According to r²SCAN+rVV10, GaIn4Br5 (I4/m) has an abs(CQ) for Ga of 6.87 MHz and a highest nuclear quadrupole resonance frequency of gallium of 3.44 MHz.
According to r²SCAN+rVV10, BaSrSiSe4 (P21/m) has an abs(CQ) for Sr of 17.8 MHz, a highest nuclear quadrupole resonance frequency of strontium of 2.83 MHz, a principal EFG component Vzz at the Si site of -0.62 ×10²¹ V/m² and an asymmetry parameter of the electric field gradient at Si of 0.92.
At the r²SCAN+U+rVV10 level, CuKRbCl4 (P21/m) shows an abs(CQ) for K of 1.63 MHz, a highest nuclear quadrupole resonance frequency of potassium of 0.862 MHz, a principal EFG component Vzz at the Cu site of -24.0 ×10²¹ V/m², an asymmetry parameter of the electric field gradient at Cu of 0.17, an abs(CQ) for Cu of 128 MHz and a highest nuclear quadrupole resonance frequency of copper of 64.1 MHz.
At the r²SCAN level, La3NiInS7 (P63) shows an abs(CQ) for Ni of 4.36 MHz, a highest nuclear quadrupole resonance frequency of nickel of 2.18 MHz, a principal EFG component Vzz at the In site of -2.33 ×10²¹ V/m², an asymmetry parameter of the electric field gradient at In of 0.00, an abs(CQ) for In of 43.5 MHz and a highest nuclear quadrupole resonance frequency of indium of 7.25 MHz.
According to r²SCAN+rVV10, MgPbBaBr6 (P-31c) has an abs(CQ) for Br of 96.0 MHz and a highest nuclear quadrupole resonance frequency of bromine of 48.1 MHz.
At the r²SCAN level, Co2Ca2Si2C (C2/m) shows an abs(CQ) for Co of 30.4 MHz, a highest nuclear quadrupole resonance frequency of cobalt of 5.99 MHz, a principal EFG component Vzz at the Si site of 3.45 ×10²¹ V/m², an asymmetry parameter of the electric field gradient at Si of 0.51, a principal EFG component Vzz at the C site of -3.87 ×10²¹ V/m² and an asymmetry parameter of the electric field gradient at C of 0.33.
According to r²SCAN+rVV10, La4GaNTe (Cmcm) has an abs(CQ) for N of 1.64 MHz, a highest nuclear quadrupole resonance frequency of nitrogen of 1.25 MHz, a principal EFG component Vzz at the Te site of -7.99 ×10²¹ V/m² and an asymmetry parameter of the electric field gradient at Te of 0.72.
According to r²SCAN+rVV10, K4Rb3CsI8 (R-3m) has an abs(CQ) for Rb of 2.75 MHz and a highest nuclear quadrupole resonance frequency of rubidium of 1.44 MHz.
At the r²SCAN level, AlZr2ScC (P4/mmm) shows an abs(CQ) for Zr of 106 MHz, a highest nuclear quadrupole resonance frequency of zirconium of 31.7 MHz, a principal EFG component Vzz at the Al site of -0.13 ×10²¹ V/m², an asymmetry parameter of the electric field gradient at Al of 0.00, an abs(CQ) for Al of 0.466 MHz and a highest nuclear quadrupole resonance frequency of aluminum of 0.140 MHz.
According to r²SCAN, Sr2Au4Sn3Bi (P-4m2) has an abs(CQ) for Bi of 311 MHz and a highest nuclear quadrupole resonance frequency of bismuth of 51.8 MHz.
At the r²SCAN+rVV10 level, InZnRbBr4 (P21/m) shows an abs(CQ) for Zn of 3.12 MHz, a highest nuclear quadrupole resonance frequency of zinc of 0.826 MHz, a principal EFG component Vzz at the In site of -1.22 ×10²¹ V/m², an asymmetry parameter of the electric field gradient at In of 0.19, an abs(CQ) for In of 22.8 MHz and a highest nuclear quadrupole resonance frequency of indium of 3.78 MHz.
At the r²SCAN level, HfNbSn4 (I4/mcm) shows an abs(CQ) for Nb of 26.5 MHz, a highest nuclear quadrupole resonance frequency of niobium of 4.42 MHz, a principal EFG component Vzz at the Sn site of -23.7 ×10²¹ V/m² and an asymmetry parameter of the electric field gradient at Sn of 0.25.